Mg2Pd3Sn [P-3m1] was studied in r2SCAN meta-GGA, where its formation energy per atom equals -0.70 eV atom⁻¹.
W4C3 [#160] was studied in PET-OMat-S (machine-learned potential), where its formation energy per atom equals 0.13 eV atom⁻¹.
Within DFT-LDA, Be6Te5O [#157] is found to have a formation energy per atom of -0.63 eV atom⁻¹.
Within PET-OMat-S (machine-learned potential), Y4LaAl5 [#123] is found to have a formation energy per atom of -0.41 eV atom⁻¹.
La2CuPS5 [#46] was studied in PET-OMat-S (machine-learned potential), where its formation energy per atom equals -1.29 eV atom⁻¹.
Within PET-OMat-S (machine-learned potential), CaLa2AuAl3Ge2 [Amm2] is found to have a formation energy per atom of -0.69 eV atom⁻¹.
Ta5Nb3AlGaGe2 [P1] was studied in vdW-DF2, where its formation energy per atom equals -0.14 eV atom⁻¹.
Y2CuSn [#123] was studied in revTPSS (remark: doubtful: it includes the strain energy of another functional's geometry), where its formation energy per atom equals -0.46 eV atom⁻¹.
CrGe4 [#229] was studied in GAM, where its formation energy per atom equals 0.35 eV atom⁻¹.
Within BEEF-vdW, ordered Sn0.5Ge0.125Si0.375 [#160] is found to have a formation energy per atom of 0.22 eV atom⁻¹.
Within HSE06 hybrid DFT, ZrAgGe2 [#129] is found to have a formation energy per atom of -0.41 eV atom⁻¹.
palmierite-type Sr3V2O8 was studied in DFT-LDA, where its formation energy per atom equals -3.23 eV atom⁻¹.
Within PET-OMAD-S (machine-learned potential), NaGaSe2 [R-3m] is found to have a formation energy per atom of -0.73 eV atom⁻¹.
Within SCAN+rVV10, TaNbVN3 [#143] (remark: doubtful: it includes the strain energy of another functional's geometry) is found to have a formation energy per atom of -1.29 eV atom⁻¹.
Mg3InGaO6 [#160] was studied in r2SCAN meta-GGA, where its formation energy per atom equals -2.48 eV atom⁻¹.
Nb3GaC2 [P63/mmc] was studied in r2SCAN meta-GGA (remark: doubtful: two programs disagree under PBEsol), where its formation energy per atom equals -0.68 eV atom⁻¹.
Within DFT-LDA, corundum Ir2O3 is found to have a formation energy per atom of -0.66 eV atom⁻¹.
Within optB88-vdW, Au2CuPS4 [#82] (remark: doubtful: it includes the strain energy of another functional's geometry) is found to have a formation energy per atom of -0.14 eV atom⁻¹.
Within vdW-DF-cx, Rb2K2Sr3CaSb4 [Fmm2] (remark: doubtful: it includes the strain energy of another functional's geometry) is found to have a formation energy per atom of -0.80 eV atom⁻¹.
Within vdW-DF-cx, CrCu2Pd [#123] is found to have a formation energy per atom of 0.12 eV atom⁻¹.
In5Ga2P3Sb4 [#160] was studied in HSE06 hybrid DFT, where its formation energy per atom equals -0.17 eV atom⁻¹.
Within PET-MAD-S 1.6 (machine-learned potential), KNaCdSnS4 [#82] is found to have a formation energy per atom of -1.03 eV atom⁻¹.
Within DFT-LDA, BeCdZn2Se4 [#8] (remark: doubtful: it includes the strain energy of another functional's geometry) is found to have a formation energy per atom of -0.62 eV atom⁻¹.
Within HSE06+D3(BJ), ordered Si0.25Ge0.75S2 [#1] is found to have a formation energy per atom of -0.59 eV atom⁻¹.